First-principles data

| Formula | Space group | Method | Remark | ΔE_mix vs. C2/m In2Si2O7 and C2/m Sc2Si2O7 [meV per atom] |
|---|---|---|---|---|
| ScInSi2O7 | C2 | HSEsol | doubtful: it includes the strain energy of another functional's geometry | 3.790 |